Task: estimate the ωB97M-V with measured sublimation enthalpies result for the reaction Pt(acac)2(g) + 6 O2(g) → Pt(s) + 6 CO2(g) + 4 CO(g) + 7 H2(g) (acac: acetylacetonate) (remark: this method missed its lab check).
Answer: reaction enthalpy at 298 K -22.06 eV

Task: estimate the ωB97M(2) with measured sublimation enthalpies and rev-vdW-DF2's formation energy of the solid result for the reaction TiI4(g) + 3/2 Si2H6(g) → TiSi2(s) + SiI4(g) + 9/2 H2(g) (remark: the same calculation in ωB97M-V missed its lab check).
Answer: reaction enthalpy at 298 K -0.79 eV

Q: What does ωB97M(2) with measured sublimation enthalpies give for the reaction Cu(acac)2(g) + Si2H6(g) → Cu(s) + 2 SiH3OC(CH3)(CHC(CH3)(O))(g) (acac: acetylacetonate) (remark: the same calculation in ωB97M-V missed its lab check)?
A: The reaction enthalpy at 298 K is -1.67 eV.

Q: What does CCSD(T) with measured sublimation enthalpies give for the gas-to-solid reaction forming one W(s) from WCl5(g) and 5/2 CH3CH2OH(g), with 5/2 CH3CHO(g) and 5 HCl(g) as by-products?
A: The reaction enthalpy at 298 K is 1.72 eV.